{"formula": "H-covered Si(110) with one adatom bound to each topmost Si", "case": "etch step (*Si)(*SiH)2SiH + H2O(g) → (*Si)(*SiH)2Si(OH) + H2(g) (H2O replacing H), 1.25 nm² surface cell", "xc": "HSE06-D3(BJ)//r2SCAN+rVV10 with a CCSD(T) cluster correction", "remark": "not checked against measurements", "adsorption energy before reaction (negative if bound) [eV]": -0.11, "reaction energy (from the separated reactants to the separated products) [eV]": -0.54, "reaction energy (from the separated reactants to the adsorbed products, before desorption) [eV]": -0.58, "desorption energy of the gaseous product [eV]": 0.05}
{"formula": "otherwise H-covered Ge(110)", "case": "reaction Ga(CH3)3(g) → Ga(CH3)2* + CH3* (dissociative adsorption) at two bonded surface atoms (bare Ge and bare Ge), 1.36 nm² cell", "xc": "HSE06-D3(BJ)//r2SCAN+rVV10", "remark": "not checked against measurements", "adsorption energy before reaction (negative if bound) [eV]": -0.71, "reaction energy (from the separated reactants to the product) [eV]": -2.28}
{"formula": "β-Si3N4(0001) surface with 6.0 NH2/nm² and 6.0 NH/nm²", "case": "reaction N-H* + SiH2Cl2 → N-SiHCl2* + H2 (first ligand exchange), 1.50 nm² supercell", "xc": "rev-vdW-DF2//r2SCAN+rVV10", "remark": "not checked against measurements", "adsorption energy before reaction (negative if bound) [eV]": -0.50}
{"formula": "α-cristobalite SiO2(101) with 4.9 single silanols per nm²", "case": "reaction O-SiH(NMe2)2* + OH → O-Si(NMe2)2(OH)* + H (ligand's substitution by a radical; following O-H* + SiH(NMe2)3 → O-SiH(NMe2)2* + HNMe2; the grafted Si is bonded to one O of the surface), 1.63 nm² cell", "xc": "r2SCAN+rVV10", "remark": "not checked against measurements; the surface has already gained unpaired spins", "adsorption energy before reaction (negative if bound) [eV]": -1.78}